formula & functional & remark & result \\
\hline
Zn on In's site beside a vacancy of Se in free-standing monolayer InSe & rev-vdW-DF2 & a lower bound, as the guest's own compounds aren't counted; not checked against measurements & defect formation energy in the neutral charge state, In-rich limit, hcp Zn reference 1.48 eV; defect formation energy in the neutral charge state, Se-rich limit, hcp Zn reference 1.48 eV \\
free-standing 2H-MoTe$_{2}$ monolayer with an adsorbed B atom & HSE06 & the same atoms are lower as another defect; not checked against measurements & formation energy of the neutral defect relative to α-B 3.44 eV \\
substrate-free 1L 2H-WS$_{2}$ containing an intralayer Al interstitial & r2SCAN+rVV10 & the same atoms are lower as another defect; not checked against measurements & defect formation energy in the neutral charge state, with the Al chemical potential set by fcc Al 5.33 eV \\